formula & case & theory & remark & ⁷¹Ga quadrupolar coupling constant C_Q [MHz] \\
\hline
amorphous InGaZnO4 & Ga atom (bonded to 4 O; 3.50 Å from the defect) at an O vacancy (charge +2; the missing O was bonded to 1 In, 1 Ga and 2 Zn; nearest metals Ga at 2.0 Å, Zn at 2.1 Å, Zn at 2.2 Å, In at 2.4 Å and Ga at 3.5 Å) & LAK on r²SCAN geometries & such values missed their lab check; a learned potential made the glass; the sign means little, as η is near 1 & 12.9 \\